## Tl$_2$O (space group R$\bar{3}$m)
HSE06+D3 results
net magnetic moment μ: 0.00 Bohr magnetons per atom

## Ba$_2$Sb$_2$P$_5$Br (space group P2$_1$/m)
r²SCAN+rVV10 results
net magnetic moment μ: 0.00 Bohr magnetons per atom

## MgAuP (space group F$\bar{4}$3m)
r2SCAN meta-GGA results
net magnetic moment μ: 0.00 Bohr magnetons per atom

## ScRhH$_3$ (space group Pm$\bar{3}$m)
r2SCAN meta-GGA results
net magnetic moment μ: 0.00 Bohr magnetons per atom

## CsLi$_2$(OH)$_3$ (space group P2$_1$/m)
r2SCAN meta-GGA results
net magnetic moment μ: 0.00 Bohr magnetons per atom

## RbTlS$_2$ (space group I4/mcm)
r²SCAN+rVV10 results
net magnetic moment μ: 0.00 Bohr magnetons per atom

## Li$_6$BeO$_4$ (space group P4$_2$/nmc)
r2SCAN meta-GGA results
net magnetic moment μ: 0.00 Bohr magnetons per atom

## LiTaO3 (space group Pnna)
r2SCAN meta-GGA results
net magnetic moment μ: 0.00 Bohr magnetons per atom

## MoO$_3$ (space group Ima2)
r²SCAN+rVV10 results
net magnetic moment μ: 0.00 Bohr magnetons per atom

## Li$_2$AgB (space group P3m1)
r2SCAN meta-GGA results
net magnetic moment μ: 0.00 Bohr magnetons per atom

## HfRhGe (space group P$\bar{6}$2m)
r2SCAN meta-GGA results
net magnetic moment μ: 0.00 Bohr magnetons per atom

## TaTcFeRu (space group F$\bar{4}$3m)
r2SCAN meta-GGA results
net magnetic moment μ: 1.03 Bohr magnetons per atom

## CsHgSb (space group P6$_3$/mmc)
optB86b-vdW results
net magnetic moment μ: 0.00 Bohr magnetons per atom

## HfSeS (space group P$\bar{3}$m1)
r²SCAN+D4 results
net magnetic moment μ: 0.00 Bohr magnetons per atom

## SrHgCl$_4$ (space group I$\bar{4}$2m)
r²SCAN+rVV10 results
net magnetic moment μ: 0.00 Bohr magnetons per atom

## Hg$_3$HfCl$_6$ (space group P$\bar{1}$)
rev-vdW-DF2 results
net magnetic moment μ: 0.00 Bohr magnetons per atom

## RbWN$_2$ (space group Fd$\bar{3}$m)
DFT (PBEsol) results
net magnetic moment μ: 0.00 Bohr magnetons per atom

## MgZr$_2$C (space group P6$_3$/mmc)
r2SCAN meta-GGA results
net magnetic moment μ: 0.04 Bohr magnetons per atom

## Cd(OH)2 (space group Cm)
r²SCAN+rVV10 results
net magnetic moment μ: 0.00 Bohr magnetons per atom

## CrF$_6$ (space group R$\bar{3}$)
r²SCAN+rVV10 results
net magnetic moment μ: 0.00 Bohr magnetons per atom

## Pd$_5$HgSe (space group P4/mmm)
r2SCAN meta-GGA results
net magnetic moment μ: 0.00 Bohr magnetons per atom

## L12 Pt$_3$Pb
r²SCANh results
net magnetic moment μ: 0.00 Bohr magnetons per atom

## TaNbB$_4$ (space group Cmcm)
r2SCAN meta-GGA results
net magnetic moment μ: 0.00 Bohr magnetons per atom

## Ga4Se3S (space group Pm)
vdW-DF-cx results
net magnetic moment μ: 0.00 Bohr magnetons per atom

## Rb2AuTl (space group Fm-3m)
DFT (PBEsol) results
net magnetic moment μ: 0.00 Bohr magnetons per atom

## KNaCa$_2$(CO$_3$)$_2$F$_2$ (space group P$\bar{3}$m1)
r2SCAN meta-GGA results
net magnetic moment μ: 0.00 Bohr magnetons per atom

## PaPtSn (space group F$\bar{4}$3m)
DFT (PBEsol) results
net magnetic moment μ: 0.00 Bohr magnetons per atom

## CsSbAsF7 (space group P-1)
r2SCAN meta-GGA results
net magnetic moment μ: 0.00 Bohr magnetons per atom

## Y$_4$PtZn$_3$ (space group Im$\bar{3}$m)
r2SCAN meta-GGA results
net magnetic moment μ: 0.00 Bohr magnetons per atom

## ZrBe2H2 (space group P6/mmm)
r2SCAN meta-GGA results
net magnetic moment μ: 0.00 Bohr magnetons per atom

## Rb$_2$Te$_2$ (space group Pbam)
r²SCAN+rVV10 results
net magnetic moment μ: 0.00 Bohr magnetons per atom

## Rb$_2$PbF$_6$ (space group P$\bar{3}$m1)
r²SCAN+rVV10 results
net magnetic moment μ: 0.00 Bohr magnetons per atom